DFT-r2SCAN gives a (13-1) slab of monoclinic Y2(CN2)3 (yttrium carbodiimide) (C2/m, No. 12) a γ_surf of 0.53 J/m2.

DFT-r2SCAN predicts that the (110) surface of Mg4HgS5 (I-4) has a γ_surf of 0.75 J/m2.

r²SCAN+rVV10 predicts that a hexagonal Ba2CuSi3(30-31) slab (P6/mmm, No. 191) has a γ_surf of 0.99 J/m2.

DFT-r2SCAN gives a trigonal RbAc5P4Te2(0001) slab (P-3m1, No. 164) (remark: may be polar) a γ_surf of 0.86 J/m2.